Calculated properties

- gaseous TaF4(OtBu), name: (tert-butoxo)tetrafluorotantalum: ωB97M-V//ωB97X-D3(BJ) Ta 5d share of the extra electron's orbital in the relaxed anion 63 %, Ta 6s share of the extra electron's orbital in the relaxed anion 13 %, F 2p share of the extra electron's orbital in the relaxed anion 9 %, share of the extra electron's orbital in the relaxed anion that lies outside the free atoms' occupied shells 7 %, root-mean-square radius of the extra electron's orbital in the relaxed anion 1.6 Å
- gaseous Ta(NEt2)2, name: bis(diethylamido)tantalum: ωB97M-V//ωB97X-D3(BJ) (remark: a ground state's spin is unsure) Ta 5d share of the extra electron's orbital in the relaxed anion 91 %, share of the extra electron's orbital in the relaxed anion that lies outside the free atoms' occupied shells 4 %, root-mean-square radius of the extra electron's orbital in the relaxed anion 1.6 Å
- gaseous Ta(NH2)4, name: tetraamidotantalum: ωB97M-V//ωB97X-D3(BJ) (remark: the ion is at best metastable) Ta 5d share of the extra electron's orbital in the relaxed anion 64 %, Ta 6s share of the extra electron's orbital in the relaxed anion 31 %, root-mean-square radius of the extra electron's orbital in the relaxed anion 1.9 Å
- gaseous Ta(NtBu)Cl, name: (tert-butylimido)chlorotantalum: ωB97M-V//ωB97X-D3(BJ) Ta 5d share of the extra electron's orbital in the relaxed anion 86 %, Ta 6s share of the extra electron's orbital in the relaxed anion 13 %, root-mean-square radius of the extra electron's orbital in the relaxed anion 1.5 Å